- HfSiO4 in I41/amd, Ru_Hf defect: DFT-HSE06 highest stable charge state 2 e, lowest stable charge state -4 e
- 0.463 at.% Al-substituted Si (Fd-3m, impurity density 2.3×10²⁰ cm⁻³), periodic neutral impurities, r2SCAN lattice of the undoped host, spin-orbit coupling neglected: LAK on r²SCAN geometries (remark: the same calculation in HSE06 missed its lab check) calculated ΔEg (undoped host, same hole density, jellium background) 0.005 eV, m*h,opt of the undoped host at matched carrier density with jellium compensation 0.349 m_0, unscreened plasma frequency ħω_p (undoped host, same hole density, compensating jellium) 0.952 eV
- dissociation of adsorbed Si2H6 into 2 adsorbed SiH3 on Mo(110) at a F precoverage of 7.1 nm⁻², simulation cell of 1.12 nm² in the surface plane: harmonic transition-state theory on rev-vdW-DF2 (remark: this method missed its lab check on clean surfaces' barriers; the layer rearranges into a higher form than its reference, and a lower one may exist; an adsorbate has partly split; an adsorbed state may be short-lived; it may split as it lands; further bonds break past the saddle) log10(kf/s⁻¹) at 200 °C 10.1, log10(kf/s⁻¹) at 300 °C 10.6, log10(kf/s⁻¹) at 400 °C 10.9
- amorphous SiO2 with 4.1 OH/nm², reaction [CHO2]* + HfCl4 → Cl* + [CHO2]HfCl3 at a full inhibitor layer of HCOOH (bound by HCOOH + OH* → CHO2* + H2O; 4.1 per nm²), lateral cell area: 1.45 nm²: HSE06-D3(BJ)//r²SCAN+rVV10 (remark: not checked against measurements; one patch of a glass that a learned potential made; the slab has a lower form) reaction energy to the adsorbed products, relative to the separated reactants -0.88 eV, ΔEr for non-interacting reactants going to non-interacting products 0.16 eV
- reaction SiH4* → SiH3* + H* on Ni/Si-terminated NiSi(111) precovered with 1.3 (Cp) per nm², simulation cell of 1.54 nm² in the surface plane: harmonic transition-state theory on RPBE//rev-vdW-DF2 (remark: the barrier may be too low, as DFT didn't follow the whole path) log₁₀(k_−1/s⁻¹), reverse step, per site with θ = 1 for each reacting adsorbate, T = 300 °C -1.1, log10 γ (reaction probability per gas-phase collision with the surface, no blocking by the layer, 300 °C) -6.0
- charge-compensated Al/Gd co-doped polar orthorhombic HfO2 (Pca2_1) with Al on 3.12% and Gd on 3.12% of cation sites and vacancies on 1.56% of O sites, zero stress, single Hf30AlGdO63 SQS cell, homogeneous polarization switching with polar and spacer layers interchanged: r²SCAN+rVV10 (remark: not checked against measurements) ΔE between final and initial polarization states, E_final − E_initial, with dopants kept on their original sites 20.8 meV per formula unit, Ps along c (ΔP/2) 47.6 μC/cm²
- gaseous NiOCl, name: chlorooxonickel: CCSD(T)//ωB97X-D3(BJ) (remark: not checked against measurements) IP_vert 11.28 eV, EA_v 3.35 eV, adiabatic electron affinity 3.33 eV, anion VDE 3.61 eV
- polar orthorhombic (Pca21) HfO2 with uncompensated vacancies on 1.56% of the O sites, (001) film at -2% biaxial strain, Hf32O63 cell, single domain, axis 1 the long one and 3 along the polarization as counted from fluorite: DFT (LDA) (remark: not checked against measurements) elastic modulus C11 484 GPa, elastic modulus C22 418 GPa, elastic modulus C33 424 GPa, elastic modulus C23 157 GPa, elastic modulus C13 159 GPa, elastic modulus C12 219 GPa
- electron-impact dissociative attachment of SiFBr2 gas forming SiBr2 and F⁻: PBE0-D3(BJ)//ωB97X-D3(BJ) (remark: not checked against measurements) thermodynamic threshold (T = 0 K) 1.41 eV
- SiBr3CH3(a) → SiBr2CH3(a) + Br(a) on the Si-terminated (112) face of the tetragonal polymorph of MoSi2: rev-vdW-DF2 breaking Si-Br bond distance at the TS 2.36 angstrom, abs(ν_imag) at the TS, rigid slab 50 cm⁻¹, net Bader charge on the adsorbate in the activated complex -0.30 e, zero-point energy correction to the forward activation energy -0.03 eV
- monoclinic HfO2, Si_Hf-N_i complex, charge +3, C1 symmetry, local vibrational mode: the 2nd highest of 4: DFT-r2SCAN (remark: its lab check passed, but had no case like this) isotopic shift in harmonic frequency on replacing the defect's ¹⁴N with ¹⁵N -16.8 cm⁻¹, change in harmonic vibrational frequency on ¹⁸O labelling of one ¹⁶O lying 1.36 Å from the N of the defect -9.7 cm⁻¹
- gas-phase dissociative ionization e⁻ + Si(O)HMe → SiHMe⁺ + O + 2 e⁻: ωB97M-V//ωB97X-D3(BJ) (remark: not checked against measurements) thermodynamic threshold (T = 0 K) 14.70 eV
- Al_3 cluster on graphene, adsorbed without reacting with the surface: r²SCAN+rVV10 (remark: this method missed its lab check) energy of the heaped or upright form less the flat-lying form -0.31 eV
- ceria (CeO2) in Fm-3m, B on Ce's site: DFT-HSE06 (remark: r2SCAN misplaces the host's 4f levels; the host's gap may be too narrow; not checked against measurements) ε(3+/−) − Ev 1.65 eV, Ec − ε(3+/−) 1.98 eV
- the reaction Pt(CH3)2(cod)(g) + 1/2 Si2H6(g) → PtSi(s) + 5 C2H2(g) + 11/2 H2(g), cod: 1,5-cyclooctadiene: RPBE//rev-vdW-DF2 (remark: this method missed its lab check, putting depositions too far uphill) electronic contribution to the reaction energy 10.08 eV, reaction free energy at 200 °C with each gas at 1 bar 2.55 eV, reaction free energy at 300 °C with each gas at 1 bar 1.26 eV, reaction free energy at 400 °C with each gas at 1 bar -0.05 eV
- S adatom on bcc W(100), one per surface cell, 161 Å² surface supercell: LAK + Boltzmann transport (remark: the same calculation in r2SCAN missed its lab check; the bare face reconstructs in this cell) surface diffuseness 1 − p (0 = fully specular) 0.555, excess resistivity × film thickness per surface, thick-film limit 12.73 μΩ cm nm, diffuse-scattering cross-section of a single defect 31.2 Å², rise in ρd above the clean-surface value, normalised to one defect per nm² 7.15 μΩ cm nm